compound	space group	system	functional	result
Sc2SeTe2	R3m	-	PBE+D3(BJ)	incompressibility 36 GPa
bismuth nickelate	R3c	+1.6% biaxial strain in the (0001) plane, other dimensions held	revPBE	D(E) averaged from about 0.2 eV below to about 0.2 eV above E_F 0.570 states/eV per atom; strain energy 6.404 meV per atom; average in-plane stress (σ_xx + σ_yy)/2 (tensile > 0) 5.051 GPa
Zr3Ag4Ge2	P-62m	-3% biaxial strain in the (0001) plane	DFT-PBE	lattice constant a 6.734 Å; unit-cell parameter c 4.243 Å; theoretical density 8.473 g/cm³; ⟨d_NN⟩ 2.682 Å; minimum distance from Ge to its nearest neighbors 2.565 Å; first-shell Ge bond distance (max.) 2.921 Å
R8 silicon	R-3	+1% biaxial strain in the (0001) plane	PET-MAD-S 1.6 (machine-learned potential)	strain energy 2.115 meV per atom; average in-plane stress (σ_xx + σ_yy)/2 (tensile > 0) 1.883 GPa